{"compound": "HCOOH(ads) → COOH(ads) + H(ads) on Ru(0001) at a CH2CHCHCH2 precoverage of 2.0 nm⁻²", "system": "surface cell area 1.02 nm²", "method": "harmonic transition-state theory on RPBE//rev-vdW-DF2", "remark": "any barrier to entering the layer is left out", "base-10 logarithm of the reaction probability per incident gas molecule at 300 °C, if not blocked by the layer": -8.4}
{"compound": "bare NiAl(110) surface", "system": "Cl atom (bonded to W, and to Al of the surface; Cl-W 2.73 Å, Cl-surface Al 2.26 Å; one of 2 alike) of intact adsorbed WCl6, coverage = 1.08/nm2", "method": "r2SCAN ΔSCF on r2SCAN+rVV10 geometries", "remark": "its lab check passed, but had no case like this; partly dissociated, with a bond stretched by over 18%; may be in another magnetic state; at best metastable, as a reacted form is lower", "Cl 2p3/2 binding energy (referenced to the Fermi level, calibrated to one measured line) [eV]": 198.08}
{"compound": "α-cristobalite SiO2(101) surface with 4.9 single silanol groups per nm²", "system": "C atom (in C10H10Y; bonded to H, 2 C and Y; one of 10 alike) of the adsorbed product of the step O-H* + YCp3 → O-Y(C5H5)2* + CpH, coverage = 0.61/nm2", "method": "r2SCAN+rVV10", "remark": "the product may have lower forms", "C–H bond length [Å]": 1.08, "C–C bond length [Å]": 1.41, "C–Y bond length [Å]": 2.66, "vertical offset Δz from the highest non-H atom of the pre-adsorption surface [Å]": 3.3}
{"compound": "α-aluminum(III) oxide", "space_group": "R-3c, rhombohedral", "system": "pair made of N on the O site and Si on the Al site, charge +1, spin 1/2, about C1 symmetry, nucleus: Si with 5 O at 1.77 to 1.91 Å and 1 N at 1.80 Å, part of the defect, 1.8 Å from the atom with the most spin", "method": "HSE06", "local spin population from Voronoi analysis [electrons]": -0.003, "PAW-sphere s spin population of the atom [electrons]": -0.004, "l = 1 component of the spin population in the atom's PAW sphere [electrons]": -0.007, "d contribution to the site's PAW-sphere spin magnetisation [electrons]": 0.002}
{"compound": "AlH(EtCp) adsorbed on Al-terminated Ni2Al3(10-11)", "method": "rev-vdW-DF2", "net adsorbate charge (Bader partitioning of the electron density) [e]": -0.64, "change in work function due to adsorption of one adsorbate per 1.21 nm² [eV]": -0.44, "maximum harmonic vibrational wavenumber of the adsorbate [1/cm]": 3148}
{"compound": "the gas-phase ligand exchange MoH(O)2Br + SiH4 → MoH2(O)2 + SiH3Br", "method": "transition-state theory with Eckart tunneling on ωB97M-V//ωB97X-D3(BJ)", "remark": "not checked against measurements", "log10 of the reaction efficiency k/k_coll at 100 °C in the high-pressure limit": -16.3, "log10 of the reaction efficiency k/k_coll at 200 °C in the high-pressure limit": -13.7, "log10 of the reaction efficiency k/k_coll at 300 °C in the high-pressure limit": -12.0, "log10 of the reaction efficiency k/k_coll at 400 °C in the high-pressure limit": -10.8}
{"compound": "H interstitial in amorphous In-Si-O (In:Si = 14:1)", "method": "HSE06 (relaxed in HSE06)", "remark": "a learned potential made the glass; not checked against measurements; the RPA puts such levels lower in energy; some of its traps are shallow in r2SCAN, and may ionise in a larger cell", "standard deviation of the ε(+1/-1) transition level across defect sites [eV]": 0.23, "standard deviation of the (+1/-1) charge transition level over sites, after any downhill hop in each charge state [eV]": 0.23}
{"compound": "an As dangling bond (backed by one Al, one Ga and one In) near the interface of Al2O3 on As-terminated In0.5Ga0.5As(001)", "system": "1.0 Å into the In0.5Ga0.5As from interface 2, the lower As-terminated (001) face of In0.5Ga0.5As against Al2O3, total charge 0, reaction: As-H + HCl → As-Cl + H2", "method": "r2SCAN+rVV10", "remark": "one path at one site in one model; an end point may not be fully relaxed; not checked against measurements", "EIS − [E(neutral passivated site) + E(HCl, gas)] [eV]": 1.04, "total-energy change from separated reactants to separated products [eV]": -0.01}
{"compound": "water-phase oxidation of Si-H in the SiGe model cluster SiH(GeH3)2-H by H2O2 with NH3", "system": "extra explicit H2O: 3, etchant: 1 M and preassociated, oxidation: multistep", "method": "ωB97M-V/C-PCM//B3LYP-D4", "remark": "this method missed its lab check", "free energy of the pre-reaction complex with respect to the isolated reactants at 25 °C [kJ mol⁻¹]": 42.4, "ΔG‡(TS1) vs. separated reactants (Si–O formation + H transfer, 25 °C) [kJ mol⁻¹]": 66.0, "ΔGIM relative to the sum of the isolated reactants (adduct intermediate, T = 25 °C) [kJ mol⁻¹]": 51.7, "G_rel of TS2 (H–O formation, Si–H and O–O scission, 25 °C, zero at isolated reactants) [kJ mol⁻¹]": 119.0, "ΔGPC relative to isolated reactants (T = 25 °C) [kJ mol⁻¹]": -381.5}
{"compound": "monolayer CdCl2 on monolayer GaSe (parallel, AbbA BcA stacking)", "system": "anion positions in capital letters, lowest plane first, strained to remove the lattice mismatch", "method": "HSE06 on r2SCAN+rVV10 geometries", "remark": "not checked against measurements", "valence-band maximum (VBM) energy referenced to the upper vacuum level, at a fraction 0.21 of the path from Γ to K [eV]": -6.219, "layer 1 character of the valence-band maximum (bottom layer = 1) [%]": 98, "layer 2 character of the valence-band maximum (bottom layer = 1) [%]": 2, "vacuum-aligned CBM at the Gamma point (top-side vacuum reference) [eV]": -3.573, "projected weight of the lowest-energy conduction band state on layer 1 from the bottom [%]": 56, "projected weight of the lowest-energy conduction band state on layer 2 from the bottom [%]": 44}
{"compound": "amorphous In-Zn-O with In:Zn = 5:1", "system": "O atom (bonded to 3 In at 2.08 to 2.15 Å), undefected host, quenched structure no. 6", "method": "r2SCAN with semicore states", "remark": "such values missed their lab check; a learned potential made the glass; the sign means little, as η is near 1", "¹⁷O quadrupolar coupling constant C_Q [MHz]": 2.68}
{"compound": "cubic Y2O3", "space_group": "Ia-3", "system": "Al migration by the interstitial mechanism, path: the lowest for long-range travel, charge +1", "method": "r2SCAN", "remark": "not checked against measurements", "migration barrier Em [eV]": 0.92}
{"compound": "Mg in place of one Si atom 5.0 Å below the Ni/Si-terminated NiSi(010) surface", "system": "axes b < a < c", "method": "BEEF-vdW on rescaled rev-vdW-DF2 geometries", "remark": "the same calculation in rev-vdW-DF2 missed its lab check on pure metals", "ΔE_sub (Mg from Mg(s), Si to Si(s)) [eV]": 0.73}
{"compound": "the reactant complex of the gas-phase reaction Mo(CO)5 + SiH(OSiH3)3 → MoH(Si(OSiH3)3)(CO)5", "system": "singlet; second reactant: a molecular model of a hydride; surface modeled: silica", "method": "PW6B95-D3(BJ)//ωB97X-D3(BJ)", "remark": "not checked against measurements", "H_rel (298 K, separated reactants as zero) [kJ mol⁻¹]": -86.7}
{"compound": "grain-boundary diffusion of C in the fcc Cu Σ5 (001) twist boundary", "method": "PBEsol", "remark": "the same calculation in r2SCAN missed its lab check; may depend on the cell's width", "C interstitial migration barrier along [-130] [eV]": 0.74}
{"compound": "V_O+F near the interface of Al2O3 and Ga-terminated GaAs(001)", "system": "0.1 Å into the amorphous Al2O3 from interface 1, the upper cation-terminated (001) face of GaAs against Al2O3", "method": "HSE06", "remark": "one site in one model; includes a wider rearrangement of the stack; not checked against measurements", "energy required to remove the F atom to a free neutral atom at fixed defect charge +1 [eV]": 5.29, "energy required to remove the F atom to a free neutral atom at fixed defect charge 0 [eV]": 4.42}